Task: estimate the HSE06 result for orthorhombic Sn<sub>2</sub>CaSe<sub>3</sub> [Immm, orthorhombic].
Answer: calculated least direct gap 0.97 eV, calculated band gap with spin-orbit coupling 0.71 eV and calculated least direct gap with spin-orbit coupling 0.82 eV

Task: estimate the r2SCAN+U+rVV10 result for Tl4VCl7 [C2/m].
Answer: calculated least direct gap 1.14 eV and calculated band gap with spin-orbit coupling 1.14 eV

Task: estimate the HSE06 result for monoclinic In<sub>2</sub>CuSe<sub>3</sub>I [Cm, monoclinic].
Answer: calculated least direct gap 1.28 eV, calculated band gap with spin-orbit coupling 1.20 eV and calculated least direct gap with spin-orbit coupling 1.20 eV

Task: estimate the HSE06 result for monoclinic UMnLi<sub>2</sub>Te<sub>4</sub> [P2/m, monoclinic].
Answer: calculated least direct gap 1.08 eV

Task: estimate the HSE06 result for monoclinic Ti<sub>2</sub>ScS<sub>4</sub> [C2/m, monoclinic].
Answer: calculated least direct gap 0.90 eV

Q: What does HSE06 give for monoclinic ThPbRb<sub>2</sub>Se<sub>4</sub> [P2/m, monoclinic]?
A: The calculated least direct gap is 2.50 eV, the calculated band gap with spin-orbit coupling is 2.18 eV and the calculated least direct gap with spin-orbit coupling is 2.44 eV.

Q: What does r2SCAN give for monoclinic Sc<sub>2</sub>O<sub>7</sub>Te<sub>2</sub> [C2/c, monoclinic]?
A: The calculated least direct gap is 4.00 eV and the calculated band gap with spin-orbit coupling is 3.91 eV.

Q: What does HSE06 give for RbAgZrTe2S [P21/m]?
A: The calculated least direct gap is 0.68 eV, the calculated band gap with spin-orbit coupling is 0.52 eV and the calculated least direct gap with spin-orbit coupling is 0.64 eV.

Q: What does r2SCAN+U give for rhombohedral PaInMn<sub>2</sub>O<sub>6</sub> [R3, rhombohedral]?
A: The calculated least direct gap is 2.62 eV and the calculated band gap with spin-orbit coupling is 2.54 eV.

Q: What does HSE06 give for Cd4Te3S [Pmn21]?
A: The calculated least direct gap is 1.64 eV, the calculated band gap with spin-orbit coupling is 1.42 eV and the calculated least direct gap with spin-orbit coupling is 1.42 eV.

Task: estimate the HSE06 result for monoclinic MnMgCa<sub>2</sub>Se<sub>4</sub> [P2/m, monoclinic].
Answer: calculated least direct gap 2.98 eV

Q: What does HSE06 give for triclinic C<sub>32</sub>H<sub>26</sub>N<sub>2</sub>O<sub>2</sub>S<sub>4</sub> [P-1, triclinic]?
A: The calculated least direct gap is 1.32 eV and the calculated band gap with spin-orbit coupling is 1.32 eV.